First-principles data

We ran r2SCAN+U on Ti3SiO6 [Pbcm, no. 57] and found that its formation energy is -3.03 eV atom⁻¹.
We ran r2SCAN+rVV10 on Ru3Se5F2 [P21, no. 4] and found that its formation energy is -0.86 eV atom⁻¹.
When Sn2Co4Ti2HfSb [Imm2, no. 44] is calculated with DFT (PBEsol), the bulk modulus B0 is 161 GPa.
We ran DFT (r2SCAN) on dicobalt trioxide [R-3c, no. 167] and found that its net spin moment is 0.00 μB/atom.
We ran r2SCAN+rVV10 on Nb4LiNaK2O8 [P-3m1, no. 164] and found that its formation energy is -2.50 eV atom⁻¹.
We ran DFT (r2SCAN) on the BaCd2As2O8 (01-15) surface [R-3, no. 148] and found that its E_surf is 0.54 J m⁻².
When Pt2TeSe4 [P-3, no. 147] is calculated with r2SCAN+rVV10, the V/N is 22.8 Å3/atom.
When Ru2MgSe5 [Pca21, no. 29] is calculated with r2SCAN+rVV10, the formation energy is -0.71 eV atom⁻¹.
We ran r2SCAN+rVV10 on WMoO5 [P21/c] and found that its formation energy is -2.23 eV atom⁻¹.
When NiTl2GeO4 [P-1, no. 2] is calculated with r2SCAN+U, the net spin moment is 0.00 μB/atom.
When Al5Mn3Y4 [P-6m2, no. 187] is calculated with DFT (r2SCAN), the crystallographic density Dx is 4.50 g/cm3, the energy above the convex hull of competing phases is 52 meV/atom, the cohesive energy per atom is 4.07 eV atom⁻¹ and the density of states at the Fermi level is 0.71 per eV per atom.
When CuMoCa2 [Pmc21, no. 26] is calculated with DFT (r2SCAN), the formation energy is 0.01 eV atom⁻¹.
We ran DFT (r2SCAN) on Sc2CaSrO5 [P21/m, no. 11] and found that its computed minimum direct energy gap is 3.59 eV.
When cobalt digermanide [Cmce, no. 64] is calculated with DFT (r2SCAN), the crystallographic density Dx is 8.00 g/cm3, the energy above the convex hull of competing phases is 60 meV/atom, the cohesive energy per atom is 4.17 eV atom⁻¹ and the density of states at the Fermi level is 0.33 per eV per atom. Experimentally, CoGe2 (face-centered orthorhombic) has a density of 7.5 g/cm³.
When HfNa2S3 [C2/c, no. 15] is calculated with r2SCANh, the net spin moment is 0.00 μB/atom.
We ran DFT (r2SCAN) on Bi8Ba21Br18 [Fm-3m, no. 225] and found that its computed minimum direct energy gap is 1.38 eV.
When delafossite copper(I) ferrite [R-3m, no. 166] is calculated with r2SCAN+U, the crystallographic density Dx is 5.50 g/cm3 and the energy above the convex hull of competing phases is 12 meV/atom. Experimentally, it has a density of 5.41 g/cm³ (delafossite, natural mineral).
We ran DFT (PBEsol) on SnInCuNiCo2Ti2 [Pmm2, no. 25] and found that its modulus of elasticity in shear is 58 GPa and its Young's modulus E is 155 GPa.
When the (101) surface of CaMgPb [Pnma] is calculated with DFT (r2SCAN), the E_surf is 0.72 J m⁻².
We ran DFT (r2SCAN) on Ga2MoO5 [C2/m] and found that its net spin moment is 0.00 μB/atom.
When InRbGeCl6 [P21/c, no. 14] is calculated with the learned potential PET-MAD, at its own relaxed structure and not DFT's, the volume after relaxation with a machine learning potential is 31.25 Å3/atom, the formation energy from a machine learning potential at its own optimized geometries is -1.425 eV atom⁻¹ and the formation energy with respect to competing phases, with relaxations and energies from the same ML interatomic potential is 38 meV/atom.
We ran DFT (r2SCAN) on GaGe3N5 [P21, no. 4] and found that its net spin moment is 0.00 μB/atom.
We ran DFT (r2SCAN) on Al3InS6 [P31, no. 144] and found that its bulk modulus B0 is 35 GPa.
When Sr2Ge2Si [P-1, no. 2] is calculated with DFT (r2SCAN), the V/N is 27.6 Å3/atom.
When WCoMg2O6 [C2/m, no. 12] is calculated with r2SCAN+U, the bulk modulus B0 is 105 GPa.
When LiSbN2 [R-3m, no. 166] is calculated with DFT (r2SCAN), the crystallographic density Dx is 5.89 g/cm3, the energy above the convex hull of competing phases is 202 meV/atom and the cohesive energy per atom is 3.48 eV atom⁻¹.
We ran hybrid DFT (HSE06) on Mn4HgTe4 [I4/mmm, no. 139] and found that its V/N is 34.7 Å3/atom.
We ran DFT (r2SCAN) on MoSc2N4 [P3m1, no. 156] and found that its net spin moment is 0.00 μB/atom.
When the Co2MoTiGe2 (101) surface [I-42d, no. 122] (nonmagnetic calculation) is calculated with r2SCAN+rVV10, the E_surf is 2.95 J m⁻².
When FeAgAl2 [P4/nmm] is calculated with DFT (r2SCAN), the V/N is 13.8 Å3/atom.
We ran DFT (r2SCAN) on Ta4B3 [Pmmm, no. 47] and found that its formation energy is -0.75 eV atom⁻¹.
When Sr2AlS3 [P-1] is calculated with DFT (r2SCAN), the crystallographic density Dx is 3.00 g/cm3, the energy above the convex hull of competing phases is 128 meV/atom and the cohesive energy per atom is 4.58 eV atom⁻¹.